Computed values

Q: What does DFT-PBEsol give for Cs5RbAu2Ge8 [Pm]?
A: The average distance from Rb to its 12 nearest neighbors is 3.814 Å and the average distance from Cs to its 12 nearest neighbors is 3.860 Å.

Task: estimate the DFT-PBEsol result for InGaPSb [Cm, monoclinic].
Answer: mean density of states in a window of roughly ±0.4 eV centred on EF 0.097 states/eV per atom and Γ-point frequency of the computational cell's topmost phonon branch 315.3 cm^-1

Q: What does DFT-PBEsol give for the (010) surface of NaNO2 [Imm2] (13.5 Å film)?
A: The calculated smallest direct gap is 1.960 eV.
When bulk NaNO2 (Imm2) is measured, the optical gap is 3.14 eV (293 K).

Task: estimate the r2SCAN+D3(BJ) result for a two-dimensional (2D) nanosheet of rhombohedral Sb2Se3 (1L).
Answer: conduction band minimum below the vacuum level 4.79 eV
Measurements on Sb2Se3 (Pnma) find an electron affinity of 4.15 eV.

Task: estimate the PBE+D3(BJ) result for ZrSnN2Cl2 [Pmm2, orthorhombic].
Answer: volume per atom 19.7 Å3/atom

Task: estimate the DFT-r2SCAN result for In4AlGaAs6(010) surface [Cm, monoclinic] (t_film = 12.6 Å).
Answer: conduction band minimum below the vacuum level 4.01 eV

Task: estimate the PBE+D3(BJ) result for Ba2H3NO6 [P-62m, hexagonal].
Answer: E_f -1.62 eV per atom

Task: estimate the DFT-HSE06 result for PdCdO3(010) surface [Cc, monoclinic] (t_film = 21.3 Å).
Answer: calculated energy band gap 0.17 eV

Q: What does DFT (LDA) give for a neutral Si antisite on the Ge site (Si_Ge) (site 5 of 9) in ordered Ge0.9Si0.1 [Cm, monoclinic] (30-site supercell, μ_Si at the Si-rich limit) (remark: doubtful)?
A: The defect formation energy is 0.05 eV.

Q: What does DFT-r2SCAN give for ordered Mg0.5Cd0.5Te(11-20) surface [R3m, rhombohedral] (t_film = 11.4 Å)?
A: The conduction band minimum below the vacuum level is 3.54 eV.

Task: estimate the DFT-r2SCAN result for a neutral H interstitial (H_i) in ThOSe [P4/nmm, tetragonal] (pure-element reservoirs, 24-atom supercell).
Answer: defect formation energy 2.21 eV

Task: estimate the DFT-PBEsol result for an Al substitutional on Mg (Al_Mg) (next to 1 Se and 3 Te) in Mg3SeTe2 [Imm2, orthorhombic] (substitution level 1/15) (remark: doubtful).
Answer: substitution energy E_sub 2.07 eV

Q: What does DFT (LDA) give for a neutral Li interstitial (Li_i) in ordered Cd0.5Zn0.5S [P3m1, trigonal] (pure-element reservoirs, 36-atom supercell) (remark: doubtful: it includes the strain energy of another functional's geometry)?
A: The defect formation energy is -0.05 eV.

Task: estimate the PET-OMAD-S (machine-learned potential) result for a S substitutional on Se (S_Se) (next to 3 Sb) in a sheet of Bi2Sb4Se6Te3 (substitution level 1/12).
Answer: substitution energy E_sub 0.07 eV

Task: estimate the BLYP result for hexagonal TaSi2.
Answer: mean density of states in a window of roughly ±0.4 eV centred on EF 0.300 states/eV per atom

Task: estimate the DFT-PBE result for a Bi substitutional on vanadium (Bi_V) in rutile VO2 (25% Bi substitution).
Answer: mean density of states in a window of roughly ±0.4 eV centred on EF 0.411 states/eV per atom, electron spin polarization in an energy window around EF 80.00 %, net magnetic moment of the simulation cell (spin only) 2.008 μB and maximum site-projected spin moment 0.742 μB

Task: estimate the DFT-PBE result for NaBeAs(11-20) surface [P63/mmc, hexagonal] (t_film = 3.8 Å).
Answer: conduction band minimum below the vacuum level 2.28 eV

Task: estimate the DFT-PBEsol result for zinc-blende CdSe(110) surface [F-43m, cubic] (t_film = 4.3 Å).
Answer: conduction band minimum below the vacuum level 3.84 eV
As measured, CdSe (hexagonal, P63mc) has an electron affinity of 4.95 eV.

Q: What does DFT (LDA) give for Ti3Mo3Al2C4 [P3m1, trigonal] (remark: doubtful: it includes the strain energy of another functional's geometry)?
A: The E_f is -0.49 eV per atom.

Task: estimate the PBE+D3(BJ) result for a Cl substitutional on S (Cl_S) (site 1 of 7) in ordered WS1.75Se0.25 [P3m1, trigonal] (substitution level 1/28).
Answer: a-axis length 3.167 Å, cell parameter along the c axis 24.45 Å, avg. dopant–NN distance (3 neighbors) 2.526 Å and relative variation of the volume per atom 0.016 %

Task: estimate the PET-OMat-S (machine-learned potential) result for Na4PdPtAs4 [C2/m, monoclinic].
Answer: compression modulus 29 GPa

Task: estimate the DFT-PBE result for alpha-AuTi3(111) surface [Pm-3m, cubic] (t_film = 7.0 Å).
Answer: surface energy σ 1.79 J/m²

Task: estimate the DFT-PBE result for a neutral As vacancy (next to 1 Al and 3 Ga) in CuPt-ordered GaAlAs2 [R3m] (28-atom cell, from the pure elements) (remark: doubtful: it includes the strain energy of another functional's geometry).
Answer: defect formation energy 3.23 eV

Task: estimate the DFT (LDA) result for BiSeI(010) surface [Pnma, orthorhombic] (t_film = 6.3 Å) (remark: doubtful: it includes the strain energy of another functional's geometry).
Answer: surface energy σ 0.46 J/m²